DFT results

Task: estimate the PET-OMat-S (machine-learned potential) result for an intermetallic Fe4CoAl(110) slab in P4/mmm (7.9 Å film).
Answer: surface energy 2.2 J/m²

Task: estimate the HSE06 hybrid DFT result for nickel at the iridium position in intermetallic Ir2Co3 in I4/mmm (1 in 10).
Answer: largest spin moment on one atom 2.258 μB

Task: estimate the r2SCAN meta-GGA result for selenium at the chlorine position in Ba2ClH2IO2 in P3m1 (1 in 4).
Answer: lattice constant a 4.485 Å, lattice constant c 11.24 Å, mean distance from the doped site to its 13 nearest neighbours 3.407 Å and change in volume per atom 1.281 %

Q: What does r2SCAN meta-GGA give for neutral antisite tantalum on the tungsten sublattice (site 3 of 3) in tantalum tungsten molybdenum nitride Ta2W3MoN6 in Cm (36-atom cell, from the pure elements)?
A: The formation energy is -2.2 eV.

Task: estimate the SG4 result for a (11-20) slab of cadmium mercury zinc selenide Cd2HgZn2Se5 in R3m (8.3 Å film) (remark: doubtful: it includes the strain energy of another functional's geometry).
Answer: surface energy 0.2 J/m²

Task: estimate the HSE06 hybrid DFT result for an intermetallic Fe6Ga(0001) slab in R-3m (5.7 Å film) (remark: doubtful: the cells may be in different spin or electronic states, so their differences needn't come from the stated change).
Answer: density of states within about 0.2 eV of the Fermi level 0.338 states/eV per atom, spin polarisation near the Fermi level -24.81 % and largest spin moment on one atom 3.276 μB

Q: What does SOGGA give for the (110) surface of NpSb2 in Cmce (4.3 Å film)?
A: The magnetic moment is 1.3 μB per atom.

Q: What does HSE06 hybrid DFT give for cadmium at the silver position in chalcopyrite silver selenogallate (1 in 10)?
A: The substitution energy is 0.6 eV.